At the LAK on r²SCAN geometries level, an O atom (bonded to 4 In; 3.99 Å from the defect) at an O vacancy holding one H (charge -1; as H on metal; the missing O was bonded to 3 In; nearest metals In at 1.9 Å, In at 2.0 Å, In at 3.4 Å, In at 3.5 Å and Zn at 3.5 Å) in amorphous In-Zn oxide (In:Zn = 5:1) (remark: such values missed their lab check; a learned potential made the glass; it may ionize in a larger cell; metals trap two of the electrons, and in HSE06 such forms are almost never as stable as charge +1) shows a ¹⁷O quadrupole coupling C_Q (eQV_zz/h) of 0.78 MHz.
At the DFT-r2SCAN level, an O atom (bonded to 2 In and 2 Zn; 2.72 Å from the defect) at an O vacancy (charge +2; the missing O was bonded to 4 In; nearest metals In at 2.3 Å, In at 2.5 Å, In at 2.7 Å, In at 2.8 Å and Zn at 3.1 Å) in a-InZnO (In:Zn = 1:1) (remark: such values missed their lab check; a learned potential made the glass; includes a lasting rearrangement of the glass) shows a ¹⁷O quadrupole coupling C_Q (eQV_zz/h) of 1.60 MHz and an electric-field-gradient (EFG) asymmetry η of 0.73.